Q: What does PBE0-D3(BJ)//ωB97X-D3(BJ) give for gaseous GaMe3 (name: trimethylgallium (TMGa))?
A: The VIE is 9.37 eV.

Task: estimate the rev-vdW-DF2 result for CH/Cu(111) (cell cross-section 0.9 nm^2) (remark: the surface itself rearranges; at best metastable in rev-vdW-DF2).
Answer: average formation energy per adsorbate at a coverage of 8.9 nm⁻², relative to gas-phase CH$_4$ and H$_2$ 2.52 eV

Task: estimate the ωB97M-V/SMD//B3LYP-D4 result for the first intermediate in the aqueous cleavage of the Sn-O bond of Sn(OH)3-OGa(OH)2(H2O) (a cluster model of an oxide of In, Ga, Zn or Sn, such as IGZO or ITO) by H2O2 (keeping its O-O bond) (3 further explicit waters, etchant at 1 mol/L, a path on which the metal first binds the new group; at this point: with the bond whole and a new group other than water on the metal).
Answer: Wiberg index of the scissile Sn–O bond to the leaving group 0.66, IAO charge on the central Sn atom 1.95 e and IAO-derived partial atomic charge on the O being displaced -1.00 e

Q: What does HSE06 give for In replacing Al near the interface of an amorphous Al$_2$O$_3$ layer on amorphous InGaZn$_4$O$_7$ (0.2 Å into the amorphous InGaZn4O7 from interface 1, at a site bonded to 5 O, Fermi level at the VBM of amorphous InGaZn4O7, against tetragonal In and fcc Al) (remark: one site in one model; a hybrid's energy for a metal is a doubtful reference; not checked against measurements)?
A: The defect formation energy E$_f$ for q = 0 is 3.80 eV.

Task: estimate the HSE06 on r2SCAN+rVV10 geometries result for a 5-layer stack of BN in Ab Bc Ca Ac Ca stacking (bottom-up stacking notation, uppercase anions) (remark: not checked against measurements).
Answer: CBM at M vs. vacuum (top surface) -1.044 eV, contribution of layer 1 from the bottom to the conduction band minimum 3 %, contribution of layer 2 from the bottom to the conduction band minimum 15 %, contribution of layer 3 from the bottom to the conduction band minimum 34 %, contribution of layer 4 from the bottom to the conduction band minimum 38 % and contribution of layer 5 from the bottom to the conduction band minimum 11 %

Task: estimate the ωB97M-V//ωB97X-D3(BJ) result for gaseous ZnMe(NC4H8) (name: methyl(pyrrolidino)zinc).
Answer: N 2p AO contribution to the ionized MO (vertical ionization) 76 %, H 1s AO contribution to the ionized MO (vertical ionization) 13 %, C 2p AO contribution to the ionized MO (vertical ionization) 5 % and RMS radius of the orbital vacated by vertical ionization 1.5 Å

Task: estimate the scalar-relativistic r2SCAN result for a pair of neutral Li and Fe atoms in vacuum (lowest-lying state found, measured from the free-atom dissociation limit) (remark: not checked against measurements).
Answer: pair potential V(r) at r = 0.3 Å 705.3 eV, pair potential V(r) at r = 0.35 Å 476.6 eV, pair potential V(r) at r = 0.4 Å 334.3 eV, pair potential V(r) at r = 0.45 Å 242.4 eV, pair potential V(r) at r = 0.5 Å 180.5 eV and pair potential V(r) at r = 0.6 Å 104.9 eV

Task: estimate the HSE06 result for C on Al's site next to interstitial O in alpha-Al2O3 [R-3c] (charge +2, spin 1/2, about C1 symmetry, nucleus: O with 4 Al at 1.84 to 2.10 Å, 2.27 Å from the atom with the most spin).
Answer: PAW-sphere p spin population of the atom 0.076 electrons

Task: estimate the PBE0-D3(BJ)//ωB97X-D3(BJ) result for the gas-phase dissociative electron attachment e⁻ + Rh(allyl)(CO) → Rh(CO) + allyl⁻ (remark: not checked against measurements).
Answer: thermochemical reaction threshold ΔE(0 K) 2.41 eV

Task: estimate the r2SCAN+rVV10 result for RuCp2 adsorbed on amorphous SiO2 with 4.1 OH per nm² (molecular adsorbate, areal density 0.69 nm⁻²) (remark: one small patch, and a learned potential made the glass; the surface is metastable, as it has a lower form).
Answer: deformation energy of the surface 0.14 eV, ΔE$_{def}$ of the adsorbate 0.04 eV, interaction term of the adsorption energy, with adsorbate and surface in their deformed geometries -1.19 eV and ΔE$_c$,nl on adsorption (nonlocal dispersion term) -0.47 eV

Q: What does harmonic transition-state theory on optB88-vdW//rev-vdW-DF2 give for the reaction cyclo[CH2CHCHCHCHCH]* → C6H6* + H* on Ru/Si-terminated CsCl-type RuSi(110) (remark: the same calculation in rev-vdW-DF2 missed its lab check on barriers)?
A: The base-10 logarithm of the forward reaction rate constant in s⁻¹ at 200 °C is 7.4, the base-10 logarithm of the forward reaction rate constant in s⁻¹ at 300 °C is 8.6, the base-10 logarithm of the forward reaction rate constant in s⁻¹ at 400 °C is 9.5 and the base-10 logarithm of the per-site reverse rate constant in s⁻¹ at 300 °C and unit coverages is 6.0.

Task: estimate the PBEsol ΔSCF on r2SCAN geometries result for a Ge$_\text{Hf}$ center in HfSiO$_4$ [I4$_1$/amd] (charge -2, atom: Ge with 8 O at 2.23 to 2.46 Å, part of the defect) (remark: such values missed their lab check).
Answer: Ge 2p core-level binding energy shift relative to substitutional Ge on the Hf site in charge state 0 -3.00 eV